Calculated properties

Crystal  Space group  Case  Method  Remark  Result
tetragonal Cs₂MoOBr₅  I4mm  O-site N, 1 of 4 replaced  LDA  doubtful: the moment doesn't fit the electron count, so bands are partly filled on this k-mesh  net spin moment of the cell 2.814 μB; largest spin moment on one atom 0.857 μB
cubic LaYAgZn  F4̄3m  -  HSEsol  -  density of states within about 0.2 eV of the Fermi level 0.644 states/eV per atom; mean Fermi velocity 4.602 10⁵ m/s
monoclinic Ba₂Mg₃Si₄  C2/m  Mg-site Al (site 2 of 3), 16.7% Al substitution  r2SCAN  -  lattice constant a 12.18 Å; lattice constant b 4.572 Å; lattice constant c 15.51 Å; mean distance from the doped site to its 4 nearest neighbours 2.692 Å; change in volume per atom -1.407 %
monoclinic MgAlGaSe₂Te₂  C2  -  r2SCAN  -  bulk modulus 34 GPa
TiPt₂  -  film, in (010) orientation,, about 8 Å thick, with palladium in place of the outermost platinum  PBEsol  -  net magnetic moment 0.12 μB/atom
rhombohedral Nb₆C₃N  R3  neutral vacancy on the Nb sublattice (site 1 of 2), periodic cell with 40 atoms  MS-PBEl  -  density of states within about 0.4 eV of the Fermi level 0.439 states/eV per atom
monoclinic Zr₃Co₂Ga₄  C2/m  -  HSE06  doubtful: it includes the strain energy of another functional's geometry  formation energy -0.44 eV/atom
(001)-oriented tetragonal Ti₄VN₄ surface  I4/m  film 4.2 angstroms in thickness  PBEsol  -  density of states within about 0.2 eV of the Fermi level 0.661 states/eV per atom
tetragonal AgCuAl₂S₄  I4̄2m  -  PBEsol  -  bulk modulus 84 GPa
triclinic NaHg₅S₆  P1  two dopants in close proximity  r2SCAN+SOC  doubtful: it includes the strain energy of another functional's geometry  interaction energy of the pair (negative for attraction) -0.258 eV
tetragonal TaMoN  P4/nmm  N-site As, 25% As substitution  WC  -  density of states within about 0.4 eV of the Fermi level 0.430 states/eV per atom
cubic Fr₂LuAgBr₆  Fm3̄m  neutral interstitial H, periodic cell with 30 atoms  r2SCAN+D3(BJ)-ATM  -  net spin moment of the cell 1 μB; largest spin moment on one atom 0.801 μB
(100)-oriented monoclinic CaY₃Zr₂N₆ surface  C2/m  film 21.3 angstroms in thickness  MS-PBEl  doubtful: it includes the strain energy of another functional's geometry  surface energy 1.14 J/m2
(110)-oriented monoclinic LaBrI₂ surface  P2₁/m  film 11.6 angstroms in thickness  BLYP+D3(BJ)  -  electron affinity 3.85 eV
(100)-oriented tetragonal Ag₅F₄Br surface  I4/m  film 11.7 angstroms in thickness  HSEsol  -  theoretical smallest direct gap 2.077 eV
(100)-oriented monoclinic TiVN surface  P2₁/c  film 10.0 angstroms in thickness  LDA  doubtful: it includes the strain energy of another functional's geometry  surface energy 3.28 J/m2
tetragonal Zn₇Al  I4/mmm  -  PET-MAD-S 1.6 (machine-learned potential)  -  volume 14.5 Å³/atom
RbNaO  P4/nmm  (100) surface, 10.1 Å film  HLE17  -  theoretical smallest direct gap 1.608 eV
TaGe2  P3212  -  r2SCAN  -  density of states within about 0.4 eV of the Fermi level 0.301 states/eV per atom
monoclinic MgSc₅N₆  C2/m  -  PET-OMAD-S (machine-learned potential)  without LO-TO splitting  highest zone-center phonon frequency 654 cm-1
ZrCuAl2  P4/mmm  Zn substituting for Al, 1 in 16  HSE06  doubtful: it includes the strain energy of another functional's geometry  substitution energy 0.62 eV
cubic V₆GeSb  Pm3̄  neutral vacancy on the Ge sublattice, 32-atom host supercell, chemical potentials taken from the elemental phases  PET-MAD-S 1.6 (machine-learned potential)  -  formation energy 4.97 eV
triclinic Na₈Mo₂N₄SO₃  P1  -  HSE06  doubtful: the cell and its end members may not have kept one structure  energy of mixing from Na4MoN2O2 and Na4MoN2S2 in the P-1 structure 16.67 meV/atom
Zn3S2Se  P3m1  -  r2SCAN  -  theoretical widest gap near the Fermi level 2.124 eV; theoretical gap between filled and empty levels 2.124 eV
rhombohedral AgNi₃PdSn  R3m  -  PBEsol  -  formation energy -0.01 eV/atom
(110)-oriented tetragonal Ti₂Pt₂InBi surface  I4̄2d  film 8.8 angstroms in thickness  MACE-MPA-0+D3(BJ) (machine-learned potential)  -  surface energy 1.63 J/m2
Co3Al  Fm-3m  -  PBEsol  -  density of states within about 0.4 eV of the Fermi level 1.164 states/eV per atom; spin polarisation near the Fermi level -64.52 %; largest spin moment on one atom 1.723 μB
V6WSi  Pm-3  neutral Si vacancy, 32-atom cell  TM  -  density of states within about 0.4 eV of the Fermi level 1.085 states/eV per atom
tetragonal Pb₅SSe₄  I4/m  -  GW (G₀W₀@r2SCAN)  -  theoretical widest gap near the Fermi level 0.610 eV; theoretical gap between filled and empty levels 0.610 eV
tetragonal CsRbPdH₄  P4̄n2  -  BLYP  -  volume 25.1 Å³/atom
Hf4PtSe6Te4  P3m1  P substituting for Te (site 4 of 4), 25% P  BEEF-vdW  -  density of states within about 0.4 eV of the Fermi level 0.289 states/eV per atom
orthorhombic SrAg₂Al₅  Immm  neutral vacancy on the Sr sublattice, 32-atom host supercell, chemical potentials taken from the elemental phases  mBEEF  doubtful: it includes the strain energy of another functional's geometry  formation energy 2.89 eV